Computed values

crystal & space group & system & theory & remark & result & observed \\
\hline
Li2SiO3 & Cmc21 & - & PBEsol & - & lowest optical phonon at the zone centre (negative if imaginary) 202.2 cm⁻¹; mean electronic relative permittivity 2.722; long-wavelength refractive index (mean over directions) 1.650 & refractive index 1.584 (at 589 nm, least principal value) \\
ordered Al$_{0.5}$Ga$_{0.5}$ & R$\bar{3}$m & -1% biaxial strain in the (0001) plane & r2SCAN & doubtful: the k-mesh, or the interpolation on it, may be too coarse & lowest optical phonon at the zone centre (negative if imaginary) 100.9 cm⁻¹ & - \\
MnCo$_{2}$In & Fm$\bar{3}$m & - & MACE-MPA-0 (machine-learned potential) & - & lowest optical phonon at the zone centre (negative if imaginary) 188.2 cm⁻¹ & - \\
Ti$_{2}$RhNi$_{8}$ & C2/m & - & PBEsol & - & lowest optical phonon at the zone centre (negative if imaginary) 137.9 cm⁻¹ & - \\
Hf$_{6}$CO$_{2}$ & P$\bar{3}$1m & - & HSE06 & - & lowest optical phonon at the zone centre (negative if imaginary) 94.13 cm⁻¹ & - \\
Nb4AlSn & I422 & - & MACE-MPA-0 (machine-learned potential) & - & lowest optical phonon at the zone centre (negative if imaginary) 46.89 cm⁻¹ & - \\
MnCr$_{2}$SnO$_{6}$ & R3 & - & SevenNet-0 (machine-learned potential) & - & lowest optical phonon at the zone centre (negative if imaginary) 139.0 cm⁻¹ & - \\
Ga$_{2}$SnGeO$_{7}$ & Cm & - & MACE-MPA-0 (machine-learned potential) & - & lowest optical phonon at the zone centre (negative if imaginary) -75.91 cm⁻¹ & - \\
UHg$_{2}$ & P6/mmm & - & r2SCAN & doubtful & lowest optical phonon at the zone centre (negative if imaginary) 49.21 cm⁻¹ & - \\
CO$_{2}$ (carbon dioxide) & P4$_{2}$/mnm & - & rVV10 & - & lowest optical phonon at the zone centre (negative if imaginary) 101.1 cm⁻¹ & - \\
LaGeO2Br & I4mm, No. 107 & - & SevenNet-l3i5+D3(BJ) (machine-learned potential) & - & lowest optical phonon at the zone centre (negative if imaginary) -240.9 cm⁻¹ & - \\
C$_{20}$H$_{10}$N$_{4}$S$_{2}$ & P$\bar{1}$ & at 3 GPa & PET-OMat-S+D3(BJ) (machine-learned potential) & - & lowest optical phonon at the zone centre (negative if imaginary) 36.30 cm⁻¹ & - \\
ordered Ga$_{2.5}$Al$_{1.5}$N$_{3}$As & Cm & - & PET-OMat-S (machine-learned potential) & - & lowest optical phonon at the zone centre (negative if imaginary) 76.43 cm⁻¹ & - \\
AgAu2InBi2 & P-4m2 & - & SevenNet-0 (machine-learned potential) & - & lowest optical phonon at the zone centre (negative if imaginary) 22.67 cm⁻¹ & - \\
C$_{6}$Cl$_{4}$S$_{4}$ & P2$_{1}$/c & - & HSE06+D3(BJ) & - & lowest optical phonon at the zone centre (negative if imaginary) 22.66 cm⁻¹ & - \\
HfIr$_{7}$ & Fm$\bar{3}$m & - & GFN1-xTB (tight binding) & - & lowest optical phonon at the zone centre (negative if imaginary) 61.15 cm⁻¹ & - \\
KVN2 & Fd-3m & - & PET-MAD-S 1.6 (machine-learned potential) & - & lowest optical phonon at the zone centre (negative if imaginary) -171.3 cm⁻¹ & - \\
Zr$_{3}$MoCo$_{2}$Cu$_{2}$ & P4mm & - & SevenNet-l3i5 (machine-learned potential) & doubtful: it relaxed to a cell whose proportions differ from the given one's by over 8% & lowest optical phonon at the zone centre (negative if imaginary) 42.10 cm⁻¹ & - \\
Cu$_{2}$SnSb & P$\bar{6}$m2 & - & vdW-DF2 & - & lowest optical phonon at the zone centre (negative if imaginary) 58.01 cm⁻¹ & - \\
InSbTe$_{2}$ & R3m & - & rVV10 & - & lowest optical phonon at the zone centre (negative if imaginary) 44.43 cm⁻¹ & - \\
FeIrPtGa & F$\bar{4}$3m & - & PBEsol & - & lowest optical phonon at the zone centre (negative if imaginary) 67.68 cm⁻¹ & - \\
Ti$_{5}$Mo$_{2}$ & I4/mmm & - & PBEsol & - & lowest optical phonon at the zone centre (negative if imaginary) 80.12 cm⁻¹ & - \\
La$_{2}$In$_{2}$Ge$_{2}$O & I4/mmm & - & PBEsol & - & lowest optical phonon at the zone centre (negative if imaginary) 59.09 cm⁻¹ & - \\
In$_{2}$Al$_{4}$N$_{5}$As & P3m1 & - & PET-OMat-S (machine-learned potential) & - & lowest optical phonon at the zone centre (negative if imaginary) 40.44 cm⁻¹ & - \\
In4AlSb5 & Cm & - & PET-OMat-S (machine-learned potential) & - & lowest optical phonon at the zone centre (negative if imaginary) 33.35 cm⁻¹ & - \\
ordered GaSe$_{0.2}$S$_{0.8}$ & Immm & - & PBEsol & - & lowest optical phonon at the zone centre (negative if imaginary) 62.94 cm⁻¹ & - \\
CuNbO$_{3}$ & P2$_{1}$/c & - & MACE-MPA-0+D3(BJ) (machine-learned potential) & - & lowest optical phonon at the zone centre (negative if imaginary) 48.58 cm⁻¹ & - \\
Li2CdSiS2Se2 & Fmm2 & - & PBEsol & - & lowest optical phonon at the zone centre (negative if imaginary) 56.88 cm⁻¹; mean electronic relative permittivity 5.394; long-wavelength refractive index (mean over directions) 2.322 & - \\
Zn$_{3}$Hg$_{3}$Se$_{5}$Te & P3m1 & - & SG4 & - & lowest optical phonon at the zone centre (negative if imaginary) 16.27 cm⁻¹ & - \\
Y$_{4}$HfSi$_{3}$O$_{14}$ & R$\bar{3}$m & - & SevenNet-0+D3(BJ) (machine-learned potential) & - & lowest optical phonon at the zone centre (negative if imaginary) -46.64 cm⁻¹ & - \\
CuAgSe$_{3}$ & C2 & - & MACE-MPA-0 (machine-learned potential) & - & lowest optical phonon at the zone centre (negative if imaginary) 26.25 cm⁻¹ & - \\
RuRh$_{8}$ & I4/mmm & - & GFN1-xTB (tight binding) & - & lowest optical phonon at the zone centre (negative if imaginary) 99.82 cm⁻¹ & - \\